First-principles data

hydroxylated monoclinic HfO2(-111), with 2.3 terminal OH and 2.3 bridging OH per nm², band of the bend of OH bonded to two Hf (the lower in wavenumber of 2 such; 2 modes per cell) at the reacting site before the step O-H* + HfBr4 → O-HfBr3* + HBr, 1.3 nm² cell | rev-vdW-DF2 (remark: such values missed their lab check in r2SCAN+rVV10) | ω_harm (intensity-weighted mean): 939 cm⁻¹